DFT results

* Li2ThSr2Se5 in C2/m, #12, keeping the Sr2ThLi2S5 lattice: r2SCAN meta-GGA computed VBM–CBM gap 1.3 eV